Simulation summary

Calculations on a surface Ru atom (bonded to 9 Ru, and to 2 C of the adsorbate; 0.1 Å above the adsorbate-free surface's top heavy atom) beside intact adsorbed Ru(acac)3 on uncovered (0001) face of ruthenium (areal coverage of 0.63 per square nanometer) with r2SCAN ΔSCF on r2SCAN+rVV10 geometries (remark: its lab check passed, but had no case like this; partly dissociated, with a bond stretched by over 18%) yield a core-level Ru 3d5/2 binding energy (from the Fermi level, calibrated to one measured line) of 279.64 eV, a core-level Ru 3d5/2 binding-energy shift (relative to the substrate's own line) of -0.36 eV, an initial-state part of the Ru 3d5/2 shift (relative to the substrate's own line) of -0.40 eV and a final-state (screening) part of the Ru 3d5/2 shift (relative to the substrate's own line) of 0.04 eV.